With r²SCAN, we obtain for the Cu-vacancy pair (Cu_{Zn}–v_{Zn}) in ZnO (most favourable atomic arrangement for each defect charge) (remark: not checked against measurements) a transition level above valence band (-1/-2) of 0.87 eV, a pressure coefficient of the transition level's height above the valence band (-1/-2) of 6 meV/GPa and a pressure coefficient of the transition level's depth below the conduction band (-1/-2) of 4 meV/GPa.

With detailed balance with unit sticking on rev-vdW-DF2, we obtain for a cyclo[CH₂CH₂CH₂CH₂CHCH] ring adsorbed on the Si-terminated TiSi₂(111) surface (C54 structure) (remark: this method missed its lab check on binding energies) a log10 of the desorption rate constant in s⁻¹ (200 °C) of 9.5, a log10 of the desorption rate constant in s⁻¹ (300 °C) of 11.0 and a log10 of the desorption rate constant in s⁻¹ (400 °C) of 12.0.

With HSE06 on r²SCAN geometries (VASP), we obtain for vacancy on the N sublattice at the (111) intrinsic SF in AlN (F-43m, No. 216) (charge q = +1, vs. the same site in the bulk on the polar fault's lower-energy side) (remark: not checked against measurements; uncertain by about 0.02 eV from the potential step across the fault) a site energy (0.3 Å from the fault's middle towards the anion face, in hexagonal stacking) of 0.340 eV, a site energy (2.2 Å from the fault's middle towards the cation face, in hexagonal stacking) of 0.117 eV and a site energy (4.7 Å from the fault's middle towards the cation face, in cubic stacking) of 0.004 eV.

Calculations on Mn on Ni's site next to a vacancy of Ni in MnP-type NiSi (Pnma) (in the lowest form on its migration path) with r²SCAN (remark: a rival form or path lies close; not checked against measurements) yield a relaxation volume of -2.1 Å³.

With PBEsol + Landauer transport, we obtain for bcc-W(110)/TaN/bcc-W(110) with a roughly 5 Å melt-quenched TaN layer (lowest-E of 3 small models, layers in order from the bottom up, parallel close-packed rows) (remark: the same calculation in r2SCAN missed its lab check on sharp joins of pure metals; a learned potential made the glass; the film has reacted with the leads) a specific resistance of 3.35 fΩ m², a mean electron reflection probability of 74.9 % and a Landauer conductance per area of 0.2235 ×10¹⁵ S/m².

With r²SCAN+rVV10, we obtain for wurtzite GaN ((0001) film at +2% biaxial strain) a mean Bader charge of Ga of 1.66 e and a mean Bader charge of N of -1.66 e.

Calculations on an N atom (in C6H16HfN2; bonded to 2 C and Hf; one of 2 alike) of the adsorbed product of the step O-H* + O-Hf(NEtMe)3* → (O)2Hf(NEtMe)2* + HNEtMe (earlier: Hf(NEtMe)4 binds at O-H and loses NEtMe as HNEtMe) on amorphous SiO2 with 4.1 OH per nm² (coverage 0.69 per nm²) with HSE06 ΔSCF on r²SCAN+rVV10 geometries (remark: not checked against measurements; one small patch, and a learned potential made the glass; the surface is metastable, as it has a lower form; the product may have lower forms) yield a core-level N 1s binding-energy shift (relative to N bonded to 2 C and Hf in gaseous Hf(NEtMe)4) of 0.47 eV.

With r²SCAN, we obtain for an O atom (bonded to 3 In and 1 Zn; 2.82 Å from the defect) at an O vacancy (charge 0; the missing O was bonded to 1 In and 2 Zn; nearest metals Zn at 1.9 Å, In at 1.9 Å, Zn at 2.3 Å, Ga at 2.8 Å and Ga at 3.0 Å) in amorphous InGaZnO4 (remark: such values missed their lab check; a learned potential made the glass) a quadrupole coupling C_Q of ¹⁷O of -2.88 MHz and a field-gradient asymmetry η of 0.84.

With PBEsol + Boltzmann transport with a constant relaxation time, we obtain for cubic Al₃Zr (DFT-r2SCAN optimised crystal structure) (remark: the same calculation in r2SCAN missed its lab check on Hall coefficients for a constant mean free path) an ordinary weak-field Hall coefficient at 295 K (negative if electron-like) of -2.11 ×10⁻¹⁰ m³/C.

Calculations on N-doped amorphous In-Zn-O (one N_O, In:Zn = 5:1) (charge -1, as a nitride ion, with N bonded to In at 2.06 Å, In at 2.10 Å, In at 2.12 Å, In at 2.18 Å) with r²SCAN (remark: a learned potential made the glass) yield a highest harmonic wavenumber of the defect's atoms, with the host held of 710 cm-1 and a Bader charge of that N of -1.51 e.

With harmonic transition-state theory on optB88-vdW//rev-vdW-DF2, we obtain for the reaction NH2* → NH* + H* on Hf/N-terminated HfN(100) (remark: the same calculation in rev-vdW-DF2 missed its lab check on barriers; the program warned about an electronic state) a log10 of the forward rate constant in s⁻¹ (200 °C) of -3.8, a log10 of the forward rate constant in s⁻¹ (300 °C) of -0.8, a log10 of the forward rate constant in s⁻¹ (400 °C) of 1.4 and a log10 of the backward rate constant in s⁻¹ (300 °C, per site at unit coverages) of 1.1.

Calculations on an isolated pair of neutral Re and Au atoms (lowest electronic state found, relative to the separate atoms) with scalar-relativistic CCSD(T) (remark: not checked against measurements) yield an interaction energy (0.45 Å apart) of 7782.3 eV, an interaction energy (0.5 Å apart) of 5439.5 eV and an interaction energy (1 Å apart) of 321.2 eV.

Calculations on a Zn atom (bonded to 4 O; 3.06 Å from the defect) at an O vacancy holding two H (charge +2; as one H on metal and a hydroxyl; the missing O was bonded to 4 In; nearest metals In at 1.9 Å, In at 2.2 Å, In at 2.3 Å, In at 2.3 Å and Zn at 3.5 Å) in amorphous In-Zn oxide (In:Zn = 1:1) with LAK on r²SCAN geometries (remark: such values missed their lab check; a learned potential made the glass) yield a quadrupole coupling C_Q of ⁶⁷Zn of -24.4 MHz.

With transition-state theory on optB88-vdW//r²SCAN+rVV10 (no better than guessing on published processes), we obtain for the initial uptake of (cyclopentadienyl)trimethoxohafnium after the inhibitor acetylacetone (enol) (100 Pa; a layer with a one-molecule gap in each cell wherever it stays) on bare W(110) vs. amorphous Si₃N₄, NH₂ and NH densities 4.3 and 4.3 nm⁻² (precursor pressure at the surface 10 Pa) (remark: r2SCAN+rVV10 missed its lab check on sticking probabilities; first steps on ideal surfaces, not a film's selectivity; one patch of a glass that a learned potential made; the limits are for a further step that takes 1 s or no time; the slab has a lower form; this approach missed its lab check on selectivity; uptake on W(110) is rough) a lower limit of log10 of the uptake rate on W(110) over that on Si3N4 (150 °C) of 18.2 and a upper limit of log10 of the uptake rate on W(110) over that on Si3N4 (150 °C) of 19.3.

Calculations on the I-elimination step cyclo[CH(SiI₂)CHCHCHCH]* → cyclo[CH(SiI)CHCHCHCH]* + I* on a CoSi(100) slab with Co/Si termination with harmonic transition-state theory on optB88-vdW//rev-vdW-DF2 (remark: the same calculation in rev-vdW-DF2 missed its lab check on barriers; a bond is so stretched that an adsorbate may be little more than its pieces) yield a log10 of the forward rate constant in s⁻¹ (200 °C) of 8.6, a log10 of the forward rate constant in s⁻¹ (300 °C) of 9.3 and a log10 of the forward rate constant in s⁻¹ (400 °C) of 9.7.

Calculations on the gas-phase dissociative ionization e⁻ + GeMe3(OiPr) → GeMe2(OiPr)⁺ + CH3 + 2 e⁻ with r²SCAN-D4//ωB97X-D3(BJ) (remark: not checked against measurements) yield a thermochemical threshold energy at 0 K of 9.35 eV.

With PBEsol (partly with r²SCAN force constants) + T-matrix and Boltzmann transport, we obtain for Be on In's site in zinc-blende InP (F-43m) (charge -1, no free-carrier scattering) (remark: the same calculation in r2SCAN missed its lab check on dopants that give free carriers; the defect's scattering is probably a little low) a lattice thermal conductivity at 300 K (1e17 defects/cm³) of 51.0 W/(m K), a lattice thermal conductivity at 300 K (1e18 defects/cm³) of 50.3 W/(m K), a lattice thermal conductivity at 300 K (1e19 defects/cm³) of 44.3 W/(m K), a lattice thermal conductivity at 300 K (1e20 defects/cm³) of 25.5 W/(m K) and a lattice thermal conductivity at 300 K (1e21 defects/cm³) of 10.3 W/(m K).

With RPBE//rev-vdW-DF2, we obtain for Ru(tmm) adsorbed on Al-terminated RuAl(100) (tmm: trimethylenemethane) (remark: the same calculation in rev-vdW-DF2 missed its lab check) a formation energy (against Ru(s), CH4(g) and H2(g)) of 4.80 eV.

Calculations on an O atom (bonded to 2 In and 1 Ga; 3.20 Å from the defect) at interstitial H (charge -1; as H on metal; nearest metals In at 1.9 Å, In at 2.0 Å, Ga at 2.8 Å, In at 3.0 Å and In at 3.1 Å) in In-Ga-Zn oxide (amorphous, 4:1:1 metal atomic ratio) with LAK on r²SCAN geometries (remark: such values missed their lab check; a learned potential made the glass; usually not the lowest form at this charge) yield a quadrupole coupling C_Q of ¹⁷O of 4.86 MHz.

With ωB97M-V//PBE0-D3(BJ), we obtain for the gas-phase reaction [AlCl2(OiPr)]2 → 2 AlCl2(OiPr) (remark: not checked against measurements) a dissociation enthalpy at 298 K of 309.5 kJ/mol, a Gibbs energy of reaction at 298 K and 1 bar of 244 kJ/mol, a Gibbs energy of reaction at 500 K and 1 bar of 198 kJ/mol and a Gibbs energy of reaction at 700 K and 1 bar of 153 kJ/mol.

Calculations on a freestanding (110) thin film (t = 1.17 nm) of Ta (Im-3m, No. 229) (5-atomic-layer slab, ordered N adsorption on the top side at a coverage of 6.5 × 10¹⁴ atoms/cm²) with RPBE on rescaled r²SCAN geometries (remark: this method missed its lab check on elements' work functions) yield a work function (mean of the top and bottom faces) of 4.55 eV.

Calculations on the mean line of the regular O atoms 3 to 5.5 Å from the metal in the amorphous Al2O3 in a stack of amorphous Al2O3 between W(110) electrodes with 6.2 more O per nm² with r²SCAN ΔSCF (remark: one small model of the interface; the stack has a lower, rebuilt form; the oxide's binding energies are probably too high) yield a core-level O 1s binding energy (from the Fermi level, calibrated to one measured line) of 532.08 eV.

With HSE06-D3//r²SCAN+rVV10, we obtain for GaEt3 adsorbed on β-Si3N4(0001) with 6.0 NH2 and 6.0 NH per nm² (adsorbed without dissociation, 0.67/nm²) (remark: not checked against measurements) an adsorption energy (negative if bound) of -1.28 eV.

With r²SCAN+rVV10, we obtain for freestanding monolayer h-BN with Cr substituted at the B site a most stable charge with Fermi level in mid gap of 0.00 e.